First-principles data

SiH(NMe2)3 adsorbed on Si(111), with one H on each top Si atom, coverage 0.87 per nm², intact
functional: rev-vdW-DF2//r²SCAN+rVV10
remark: not checked against measurements
adsorption energy (negative if bound): -0.49 eV

acetylacetonate (acac) adlayer on Al/Ni-terminated NiAl(110), 1.64 nm² cell, acac: acetylacetonate
functional: rev-vdW-DF2
remark: not checked against measurements; the surface itself rearranges; at best metastable in rev-vdW-DF2; may be far too high, as forms that rebuild the surface were set aside
Ē_f per adsorbate (θ = 4.9 nm⁻², zero of energy: CH4(g), H2O(g), H2(g)): 5.06 eV

scandium-doped wurtzite AlN, 41.7% of cation sites, column-ordered along the c direction, stress-free, Al28Sc20N48 cell, uniform polarization reversal through the layered hexagonal structure
functional: DFT (LDA)
remark: the same calculation in r2SCAN+rVV10 missed its lab check; real films switch at far lower fields
intrinsic coercive field for forward switching, from the steepest slope of the energy path: 6.3 MV/cm
E_c (intrinsic, max. path slope, backward): 6.3 MV/cm

MgO, P substituting for O, net spin 1 μB at charge +4 and 0 μB at charge +3
functional: DFT-r2SCAN
remark: it has rearranged away from the named sites; one charge is never the lowest (negative U); an unsure charge correction; such values missed their lab check
Franck–Condon shift d_FC in charge state +4, from the geometry of charge state +3: 1.15 eV
HR factor, q = +4, starting at the q = +3 geometry: 18
effective phonon frequency ħΩ for charge state +4 in the +4/+3 configuration coordinate diagram: 57 meV
Franck–Condon shift d_FC in charge state +3, from the geometry of charge state +4: 1.26 eV
HR factor, q = +3, starting at the q = +4 geometry: 19
effective phonon frequency ħΩ for charge state +3 in the +4/+3 configuration coordinate diagram: 58 meV

two-atom system of uncharged Mn and Ag in free space, lowest electronic state found, relative to the separate atoms
functional: scalar-relativistic r²SCAN
remark: not checked against measurements
energy relative to the separated atoms at R = 0.6 Å: 1025.1 eV
energy relative to the separated atoms at R = 0.7 Å: 565.4 eV
energy relative to the separated atoms at R = 0.8 Å: 329.7 eV
energy relative to the separated atoms at R = 0.9 Å: 201.5 eV
energy relative to the separated atoms at R = 1 Å: 127.2 eV
energy relative to the separated atoms at R = 1.1 Å: 82.39 eV

Zr-doped InGaZnO4 (R3m, 4% of Ga sites, 4.9×10²⁰ cm⁻³), crystal with Ga and Zn in separate layers, periodic array of neutral dopants, at the undoped r2SCAN lattice, no spin-orbit coupling
functional: TASK on r²SCAN geometries
remark: the same calculation in HSE06 missed its lab check
Burstein–Moss shift of the undoped host at the same electron concentration in the rigid-band approximation: 0.721 eV
Drude effective mass of the dopant-free host with as many conduction electrons, modelled with rigid bands: 0.369 m₀
unscreened free-carrier plasma energy from rigid filling of the undoped host's conduction bands to the same electron concentration: 1.35 eV

reaction TaCl5(C2H4)⁺(g, rearranged) → TaCl4(C2H4)(g) + Cl⁺(g)
functional: ωB97M-V//ωB97X-D3(BJ)
remark: not checked against measurements
dissociation energy (T = 0 K): 7.02 eV

substitutional N at the O site in a-InGaZnO with In:Ga:Zn = 4:1:1, at an O site originally bonded to In at 2.08 Å, In at 2.12 Å, In at 2.13 Å
functional: HSE06 (relaxed in HSE06)
remark: a learned potential made the glass; not checked against measurements, and a related check on crystals missed; one site in one model
(0/1−) CTL below the CBM: -0.43 eV
(0/1−) CTL above the VBM: 2.66 eV

gaseous AlI2
functional: PBE0-D3(BJ)
interatomic distance between the central aluminum atom and the iodine atom of the ligand: 2.493 Å
IAO atomic charge at the Al centre: 0.34 e
q(Al) of the central atom from Bader analysis: 1.42 e

the gas-phase ligand exchange Al(CH3CH(CH3)O)(CH3)2 + SiH2Cl2 → Al(CH3)2Cl + SiH2ClOCH(CH3)2
functional: ωB97X-D3(BJ)
first reactant's reacting Al–O bond length: 1.70 Å
Mayer bond order in reactant 1 of the Al–O bond involved in the reaction: 1.14
Al partial charge in the first reactant (Hirshfeld scheme): 0.61 e
separation between the Si and Cl atoms of the second reactant's reacting bond: 2.04 Å
Mayer bond order of the second reactant's reacting silicon–chlorine bond: 1.18
Hirshfeld (stockholder) charge of silicon in the second reactant: 0.35 e

Cl atom transfer from adsorbed TiCl3 to the Al-terminated Al3Ti(110) surface, leaving TiCl2*
functional: harmonic transition-state theory on RPBE//rev-vdW-DF2
200 °C forward rate constant, log10(k/s⁻¹): 9.6
300 °C forward rate constant, log10(k/s⁻¹): 10.2
400 °C forward rate constant, log10(k/s⁻¹): 10.6
log10 of the backward rate constant in site⁻¹ s⁻¹ at 300 °C and unit coverages: 11.2

CO adsorption complex on clean W(110), coverage 0.88 per nm², intact
functional: r²SCAN+rVV10
length of the shortest adsorbate-to-surface C-W bond: 1.99 Å
length of the shortest adsorbate-to-surface O-W bond: 2.20 Å
largest C-O bond length change upon adsorption: 0.132 Å

polar orthorhombic (Pca21) HfO2 with Lu on 3.12% of the cation sites and Nb on 3.12% of the cation sites, stress-free, one quasi-random Hf30LuNbO64 cell
functional: r²SCAN+rVV10
effective coordination number (ECN) of Lu: 6.8
mean bond length around Lu: 2.225 Å
effective coordination number (ECN) of Hf: 6.8
mean bond length around Hf: 2.131 Å
effective coordination number (ECN) of Nb: 6.5
mean bond length around Nb: 2.045 Å

monoclinic HfO2 [P21/c], defect pair of a missing O atom and Zr substituting for Hf, on the O site with 4 Hf neighbours at a mean 2.20 Å, net spin 1 μB at charge -1 and 0 μB at charge -2
functional: HISS
remark: the spin is unsure
configuration coordinate displacement ΔQ for the -1/-2 transition: 2.09 amu^½ Å
largest atom displacement on changing charge state, -1/-2: 0.10 Å

amorphous InGaZnO4 of low density (5.53 g/cm³), Ga atom (bonded to 4 O; 2.29 Å from the defect) at an O vacancy (charge +2; the missing O was bonded to 2 In and 1 Ga; nearest metals In at 2.2 Å, Ga at 2.3 Å, In at 2.4 Å, In at 3.3 Å and Ga at 3.6 Å)
functional: HSE06 on r²SCAN geometries
remark: such values missed their lab check; a learned potential made the glass
⁷¹Ga C_Q: 24.8 MHz

gaseous SiFI, name: fluoroiodosilylene
functional: r²SCAN-D4//ωB97X-D3(BJ)
remark: not checked against measurements
vertical electron affinity: 1.06 eV
electron affinity (adiabatic): 1.32 eV
VDE of the anion: 1.45 eV

single Ru adatom on Mo(110) with Mn in a quarter of its top layer
functional: DFT-PBEsol
remark: the added element's arrangement is assumed
d_min(adatom–Mo) at the saddle point of the lowest-energy hopping path: 2.28 Å
z_TS − z_top(clean) for the lowest-barrier hop: 1.79 Å
q_Bader at the saddle point of the easiest hop: -0.50 e
absolute Hirshfeld spin moment of the adatom at the saddle point of the easiest hop: 0.09 μB

bare (111)-oriented rhodium surface, intact adsorbed MoF6, coverage 1.01 per nm²
functional: r²SCAN on r²SCAN+rVV10 geometries
Φ (with adsorbate): 6.34 eV

SiO2/Si(111), Si atom (bonded to 3 O at 1.61 to 1.66 Å and 1 Si at 2.55 Å; 1.4 Å from the defect's centre; 2.8 Å into the amorphous SiO2 from the interface) at an O vacancy (charge 0; 3.8 Å into the amorphous SiO2 from the interface) in a stack
functional: r²SCAN ΔSCF on HSE06 geometries
remark: atoms' shifts narrowly missed their lab check; one small model of the interface; the frozen core made Si's shifts 12% too large in test molecules; includes this model's interface dipole
silicon 2p core-electron binding energy relative to its average inside the Si with the defect absent: 3.20 eV

(0001)-oriented wurtzite-phase ZnO, surface-hydroxylated to 5.6 bridging OH groups/nm², F atom (bonded to Zn of the surface; accepting 2 H bonds from O) of reacted HF (split into F (on Zn) and H (on O)), coverage 0.92 per nm²
functional: PBEsol ΔSCF on r²SCAN+rVV10 geometries
remark: its lab check passed, but had no case like this; the slab has an unscreened polarization field; the slab's own field lowers the top's lines by roughly 0.2 eV against the substrate's; other products may be lower
F 1s BE (vs. E_vac of the adsorbate-free surface, one-point calibration to experiment): 686.95 eV

rutile TiO2 [P42/mnm], Ga on Ti's site, charge 0, spin 1/2, about C1 symmetry, nucleus: Ti with 6 O at 1.81 to 2.14 Å, 2.14 Å from the atom with the most spin
functional: r²SCAN on HSE06 geometries
⁴⁷Ti QCC: -20.2 MHz
Voronoi spin population of the atom: -0.018 electrons

amorphous ternary oxide containing gallium and zinc in a mole ratio of 1 to 1, Ga atom (neighbours O at 1.82, 1.85 and 1.94 Å; H at 1.64 Å; nearest metal Ga at 2.92 Å; 1.64 Å from the defect) at an O vacancy holding one H (charge 0; as H on metal; the missing O was bonded to 2 Ga and 1 Zn; nearest metals Ga at 1.8 Å, Zn at 2.0 Å, Ga at 2.9 Å, Zn at 3.0 Å and Zn at 3.1 Å)
functional: DFT-r2SCAN
remark: not checked against measurements; a learned potential made the glass; this method's Ga and In couplings were 30 to 70% too small in two measured radicals; the isotropic part lacks core polarization; this form is never the stable one in HSE06
Fermi contact term of the ⁶⁹Ga nucleus: 114 MHz
⁶⁹Ga principal HFCC (smallest in magnitude): 108 MHz
⁶⁹Ga HFC tensor principal value of intermediate magnitude: 108 MHz
⁶⁹Ga hyperfine coupling A_zz (largest-magnitude principal value): 128 MHz

quartz-type GeO2, Ga substituting for Ge
functional: DFT-HSE06
Ga–O nearest-neighbour bond length for charge +3: 1.76 Å
gallium displacement from the lattice site in the +3 charge state: 2.04 Å
Ga–O nearest-neighbour bond length for charge 0: 1.78 Å
gallium displacement from the lattice site in the 0 charge state: 0.28 Å
Ga–O nearest-neighbour bond length for charge -1: 1.82 Å
gallium displacement from the lattice site in the -1 charge state: 0.06 Å

ZrCl4 adsorbed on bare GaAs(110), coverage 0.74 per nm², intact
functional: r²SCAN+rVV10
length of the shortest adsorbate-to-surface Zr-Ga bond: 3.22 Å
length of the shortest adsorbate-to-surface Zr-As bond: 2.98 Å
length of the shortest adsorbate-to-surface Cl-Ga bond: 2.45 Å
largest Zr-Cl bond length change upon adsorption: 0.233 Å